{"compound": "Os2AlInO8", "space_group": "P-1", "method": "rev-vdW-DF2", "mean density of states in a window of roughly ±0.4 eV centred on E_F [states/eV per atom]": 0.525, "spin polarisation near the Fermi level [%]": -4.98, "maximum atom-resolved spin moment [Bohr magnetons]": 0.709}
{"compound": "La2In3GaAl4", "space_group": "Amm2", "method": "LDA", "mean density of states in a window of roughly ±0.4 eV centred on E_F [states/eV per atom]": 0.451, "alloy formation enthalpy from the I4/mmm parent compounds LaGa2Al2 and LaIn2Al2 [meV per atom]": 1.863}
{"compound": "V2Ir3In", "space_group": "P4/mmm", "method": "HISS", "remark": "doubtful: the cells may be in different spin or electronic states, so their differences needn't come from the stated change", "mean density of states in a window of roughly ±0.4 eV centred on E_F [states/eV per atom]": 0.505}
{"compound": "VNi2", "space_group": "I4/mmm", "method": "SG4", "mean density of states in a window of roughly ±0.4 eV centred on E_F [states/eV per atom]": 0.805}
{"compound": "Nb2Te", "space_group": "P4/nmm", "method": "OFR2", "mean density of states in a window of roughly ±0.4 eV centred on E_F [states/eV per atom]": 0.666}
{"compound": "TaVIr2O8", "space_group": "Immm", "system": "+1% equibiaxial strain in (001), other strain components zero", "method": "AM05", "mean density of states in a window of roughly ±0.4 eV centred on E_F [states/eV per atom]": 0.426, "spin polarisation near the Fermi level [%]": 31.30, "maximum atom-resolved spin moment [Bohr magnetons]": 1.084}
{"compound": "La3Te2S", "space_group": "C2/m", "method": "HSE", "mean density of states in a window of roughly ±0.4 eV centred on E_F [states/eV per atom]": 0.508}
{"compound": "Rh8CuAu", "space_group": "P4/m", "method": "GGA-PBEsol", "mean density of states in a window of roughly ±0.4 eV centred on E_F [states/eV per atom]": 1.363, "Hill-averaged shear modulus G_H [GPa]": 130.5, "Hill-averaged Young's modulus [GPa]": 336.4, "frequency of the highest optical mode at Γ in the computed cell [cm-1]": 240.2, "alloy formation enthalpy from the I4/m parent compounds Rh4Cu and Rh4Au [meV per atom]": 1.487, "Poisson's ratio (Voigt–Reuss–Hill average)": 0.289}
{"compound": "Pd2B", "space_group": "I4/mcm", "method": "r2SCAN+rVV10", "mean density of states in a window of roughly ±0.4 eV centred on E_F [states/eV per atom]": 0.363}
{"compound": "Ta10MoW", "space_group": "C2/m", "method": "r2SCAN+D3(BJ)-ATM", "mean density of states in a window of roughly ±0.4 eV centred on E_F [states/eV per atom]": 1.087}
{"compound": "La4Ru4Si3Ge", "space_group": "I4mm", "system": "at 1.5 GPa", "method": "HSE", "mean density of states in a window of roughly ±0.4 eV centred on E_F [states/eV per atom]": 0.550}
{"compound": "Nb4Rh4Bi3Sb", "space_group": "P-43m", "method": "HSE", "mean density of states in a window of roughly ±0.4 eV centred on E_F [states/eV per atom]": 0.450, "spin polarisation near the Fermi level [%]": 65.85, "maximum atom-resolved spin moment [Bohr magnetons]": 1.671}
{"compound": "HfV2PtS8", "space_group": "C2/m", "method": "PBEsol+SOC", "mean density of states in a window of roughly ±0.4 eV centred on E_F [states/eV per atom]": 0.454, "maximum atom-resolved spin moment [Bohr magnetons]": 0.943, "highest atom-resolved orbital moment m_L in absolute value [Bohr magnetons]": 0.020}
{"compound": "Sn2Pt2S2Te5Se", "space_group": "Cm", "method": "GGA-PBEsol", "mean density of states in a window of roughly ±0.4 eV centred on E_F [states/eV per atom]": 0.336, "Hill-averaged shear modulus G_H [GPa]": 21.56, "Hill-averaged Young's modulus [GPa]": 55.82, "Poisson's ratio (Voigt–Reuss–Hill average)": 0.294, "polycrystalline P-wave velocity [km s⁻¹]": 3.058, "isotropic aggregate V_S [km s⁻¹]": 1.651}
{"compound": "HfW3Se7Te", "space_group": "P3m1", "method": "SCAN", "mean density of states in a window of roughly ±0.4 eV centred on E_F [states/eV per atom]": 0.141}
{"compound": "Nb4Ta4SiGe3", "space_group": "Amm2", "method": "r²SCAN", "remark": "doubtful", "mean density of states in a window of roughly ±0.4 eV centred on E_F [states/eV per atom]": 0.505}
{"compound": "MnCr2Te4", "space_group": "P-1", "method": "AM05", "mean density of states in a window of roughly ±0.4 eV centred on E_F [states/eV per atom]": 0.577, "maximum atom-resolved spin moment [Bohr magnetons]": 3.629}
{"compound": "Cd2SnSiBi4", "space_group": "I-4", "method": "r²SCAN", "mean density of states in a window of roughly ±0.4 eV centred on E_F [states/eV per atom]": 0.103, "frequency of the highest optical mode at Γ in the computed cell [cm-1]": 287.1}
{"compound": "Y6Zn3AlGa2", "space_group": "Immm", "system": "+2.4% uniaxial strain along [001]", "method": "vdW-DF-cx", "mean density of states in a window of roughly ±0.4 eV centred on E_F [states/eV per atom]": 0.650}
{"compound": "D022 VAl3", "space_group": "I4/mmm", "method": "r²SCAN", "mean density of states in a window of roughly ±0.4 eV centred on E_F [states/eV per atom]": 0.242}
{"compound": "Pd4S", "space_group": "P-421c", "method": "GGA-PBEsol", "mean density of states in a window of roughly ±0.4 eV centred on E_F [states/eV per atom]": 0.593}
{"compound": "CdPbS2", "space_group": "P4/mmm", "method": "r²SCAN", "mean density of states in a window of roughly ±0.4 eV centred on E_F [states/eV per atom]": 0.111, "frequency of the highest optical mode at Γ in the computed cell [cm-1]": 178.8, "alloy formation enthalpy from the Fm-3m parent compounds PbS and CdS [meV per atom]": 83.31}
{"compound": "Au4Pb4Bi3Sb", "space_group": "P-43m", "method": "SCAN", "remark": "doubtful", "mean density of states in a window of roughly ±0.4 eV centred on E_F [states/eV per atom]": 0.336}
{"compound": "TiZrBi", "space_group": "I4/mmm", "method": "HSE", "mean density of states in a window of roughly ±0.4 eV centred on E_F [states/eV per atom]": 0.717}
{"compound": "MoPd2Ir", "space_group": "Cmcm", "method": "optB86b-vdW", "mean density of states in a window of roughly ±0.4 eV centred on E_F [states/eV per atom]": 0.861}
{"compound": "ScGa", "space_group": "P21/m", "method": "r2SCAN+D3(BJ)-ATM", "mean density of states in a window of roughly ±0.4 eV centred on E_F [states/eV per atom]": 0.694}
{"compound": "Ba2MgInAu4Zn4", "space_group": "C2/m", "method": "HISS", "mean density of states in a window of roughly ±0.4 eV centred on E_F [states/eV per atom]": 0.354}
{"compound": "La6N2Se3S", "space_group": "C2", "method": "r2SCAN-L", "mean density of states in a window of roughly ±0.4 eV centred on E_F [states/eV per atom]": 0.449}
{"compound": "ZrNbTi2Ge2", "space_group": "I4mm", "method": "GGA-PBEsol", "mean density of states in a window of roughly ±0.4 eV centred on E_F [states/eV per atom]": 0.723, "frequency of the highest optical mode at Γ in the computed cell [cm-1]": 351.4, "alloy formation enthalpy from the I4/mmm parent compounds NbTiGe and ZrTiGe [meV per atom]": -5.582}
{"compound": "Pd2Ag2Ga", "space_group": "Fmmm", "method": "r²SCAN", "mean density of states in a window of roughly ±0.4 eV centred on E_F [states/eV per atom]": 0.267, "frequency of the highest optical mode at Γ in the computed cell [cm-1]": 223.4}
{"compound": "NbAgAu3", "space_group": "Cm", "method": "r²SCAN", "mean density of states in a window of roughly ±0.4 eV centred on E_F [states/eV per atom]": 0.707, "frequency of the highest optical mode at Γ in the computed cell [cm-1]": 171.0, "alloy formation enthalpy from the I4/m parent compounds NbAu4 and NbAg4 [meV per atom]": -42.70}
{"compound": "Ti2CoS3", "space_group": "P6322", "method": "PBEsol+SOC", "remark": "not the ground state", "mean density of states in a window of roughly ±0.4 eV centred on E_F [states/eV per atom]": 1.007, "maximum atom-resolved spin moment [Bohr magnetons]": 1.657, "highest atom-resolved orbital moment m_L in absolute value [Bohr magnetons]": 0.131}